First-principles data

Within PBEsol, In4NPSb2 (space group R3m) is found to have a lattice parameter along the a axis of 4.195 Å, a c-axis lattice parameter of 42.42 Å, a density ρ of 5.760 g/cm³ and an average nearest-neighbor distance ⟨d_NN⟩ of 2.506 Å.

Within HSE06, huntite-type LaFe3B4O12 (remark: not the ground state) is found to have a calculated band-gap energy of 3.38 eV.